Calculated properties

At the DFT (r2SCAN) level, an O atom (bonded to 1 In, 1 Ga and 2 Zn; to 1 Ga and 3 Zn without the defect; 2.18 Å from the defect) at an O vacancy (charge +2; the missing O was bonded to 2 In, 1 Ga and 1 Zn; nearest metals In at 2.3 Å, In at 2.3 Å, Zn at 2.5 Å, Ga at 2.9 Å and Ga at 3.2 Å) in non-crystalline InGaZnO₄ (remark: not checked against measurements; a learned potential made the glass; without the cell's charged background, about 0.2 eV higher per unit of positive charge; with the core hole its sign may differ) shows an initial-state chemical shift of the O 1s binding energy from its mean in the defect-free film of 0.11 eV and an O 1s BE shift (initial state only, same atom, defective minus pristine) of 0.37 eV.